DFT results

cubic SiF4 in I-43m, cubic, energy: 41.6 by Cantera => retention temperature 134 K, sublimation temperature at 1 bar 239 K, enthalpy of sublimation at 1 bar 37.7 kJ/mol
orthorhombic POCl2F in Pnma, orthorhombic, energy: 45.4 by Cantera => retention temperature 141 K, sublimation temperature at 1 bar 244 K, enthalpy of sublimation at 1 bar 41.3 kJ/mol